Computed values

4H-SiC [P63mc], B on Si's site next to Sc on Si's site, 4H polytype, charge 0, C1 symmetry; RPBE at r2SCAN's lattice; interatomic distance d_B–C from the defect B, averaged over 2 adjacent C atoms 1.640 Å